Computed values

| crystal | case | functional | remark | mean ICOHP per H–Ge bond, added H with 1 Ge neighbours [eV] | ICOBI bond index of the H–Ge bonds, averaged over added H with Ge coordination number 1 |
|---|---|---|---|---|---|
| initially bare Ge(100), with buckled dimers (p(2×2)), after adsorbing 1.6 H per nm² | 1.28 nm² cell | r²SCAN+rVV10 | from a provisional projection | -6.03 | 0.93 |